{"formula": "BaLiO4P", "sg": "P63", "case": "(10-10)-oriented surface, alternative slab cut", "xc": "r²SCAN", "surface formation energy [J/m^2]": 1.1}
{"formula": "Ir12Lu11Sr", "sg": "P4/mmm", "case": "(001)-oriented surface", "xc": "r²SCAN", "surface formation energy [J/m^2]": 0.9}
{"formula": "α-C2Th", "sg": "C2/c", "case": "(111)-oriented surface", "xc": "r2SCAN+rVV10", "surface formation energy [J/m^2]": 1.3}
{"formula": "Au6CsCu3", "sg": "P-31m", "case": "(0001)-oriented surface, alternative slab cut", "xc": "GGA-PBE", "surface formation energy [J/m^2]": 0.4}
{"formula": "Be4N12P6S", "sg": "Cm", "case": "(20-1)-oriented surface", "xc": "r²SCAN", "remark": "may be polar", "surface formation energy [J/m^2]": 1.2}
{"formula": "GePtRh", "sg": "Pnma", "case": "(111)-oriented surface", "xc": "r²SCAN", "surface formation energy [J/m^2]": 1.8}
{"formula": "HfPd", "sg": "Cmcm", "case": "(001)-oriented surface", "xc": "r²SCAN", "surface formation energy [J/m^2]": 2.0}
{"formula": "ordered Cd0.6Zn0.4Cl2", "sg": "R-3m", "case": "(01-12)-oriented surface", "xc": "r2SCAN+rVV10", "surface formation energy [J/m^2]": 0.2}